According to r²SCAN+rVV10, AgIn3As2Te2 (P-4m2) has a solar absorptance of an opaque sample of 67 %, a luminous transmittance T_lum for a 10 nm thin film of 41 %, a width of the hyperbolic frequency range of 0.00 eV and a ⟨ε2^inter⟩ (800–2500 nm) of 2.8.